La1 Pd1 Pt1 Y1 (space group No. 38) was studied in HSE06, where its formation energy per atom equals -1.17 eV atom⁻¹.
Within PBEsol, Ta2Zr2MoP5 (space group P-6m2) is found to have a formation energy per atom of -1.03 eV atom⁻¹.
Within PET-MAD-S 1.6 (machine-learned potential), Cu2HfP2 (space group P-3m1) is found to have a formation energy per atom of -0.71 eV atom⁻¹.
VO2 (space group Fm-3m) was studied in PBEsol, where its formation energy per atom equals -2.17 eV atom⁻¹. In experiments on V2O4 (alpha, P21/c), the formation enthalpy is -1427.2 kJ/mol, or -2.4653 eV/atom (298 K).